DFT results

[r2SCAN+U] C10Ca3Fe4MgO30 (P1, #1): E_f = -1.9 eV atom⁻¹
[r2SCAN] BiPd6Se2 (I4mm, #107): E_f = -0.2 eV atom⁻¹
[r2SCAN] YNb3C3 (P4/mmm): E_f = -0.5 eV atom⁻¹
[r2SCAN+U+rVV10] BiNi2O6Ti (P212121, #19): E_f = -1.8 eV atom⁻¹
[r2SCAN+rVV10] CoMgS2 (Pmn21, #31): E_f = -1.1 eV atom⁻¹
[r2SCAN] Al3GeMgN5 (Pmn21, #31): E_f = -1.3 eV atom⁻¹
[r2SCANh] GaTi4SbO12 (Immm): E_f = -2.8 eV atom⁻¹
[r2SCAN+rVV10] Bi4O2(SO4)S3 (C2): E_f = -1.1 eV atom⁻¹
[r2SCAN+rVV10] aluminum selenide (C2/m, #12), spin-restricted: E_f = -0.9 eV atom⁻¹ [measured: Al2Se3 (phase not stated): formation enthalpy -135 kcal/mol, or -1.17 eV/atom (298 K)]
[r2SCAN] C5Mn12Ta12 (F-43m, #216), spin-restricted: E_f = -0.2 eV atom⁻¹
[r2SCAN] HfMnNiZn2Ge4 (Cmcm): E_f = -0.2 eV atom⁻¹
[r2SCAN] InN3Zn3 (Cmc21, #36): E_f = 0.0 eV atom⁻¹